DFT results

[r²SCAN+rVV10] ScF3(100) at its fivefold site, ligand transfer F* + Al(CH3)3 → CH3* + AlF(CH3)2, which hands CH3 to a top Sc atom (originally bonded to 5 F; already with 1 CH3 in place of as many F), 1.62 nm² cell (remark: the saddle may be that of another motion): zero-point energy contribution to the activation energy from the adsorbed state = -0.08 eV, ZPE correction to the transition-state energy (vs. separated reactants) = -0.03 eV
[r²SCAN+rVV10] CdF₂(111) slab, reaction Cd* + F* + Sn(acac)2(g) → Cd(acac)* + SnF(acac)(g) at a top Cd atom (originally bonded to 7 F), 1.50 nm² supercell (remark: not checked against measurements): ligand uptake energy (negative = exothermic) = -0.27 eV